## an O vacancy with added N near the interface of amorphous Al2O3 on β-Ga2O3(-201), 0.7 Å into the amorphous Al2O3 from interface 2
HSE06 hybrid DFT results
remark: one site in one model; shallow levels aren't counted; includes a wider rearrangement of the stack; a more oxidized form may be more stable
stable charge with the Fermi level at the VBM of β-Ga2O3: 5 e
stable charge with the Fermi level at the CBM of β-Ga2O3: -1 e